Simulation summary

- film of P63/mmc BN(0001) on C2/m In2Ge2O7(110), coincidence cell 2: r2SCAN+rVV10 with HSE06 band edges valence offset (film less substrate) 2.08 eV, conduction offset (film less substrate) 3.72 eV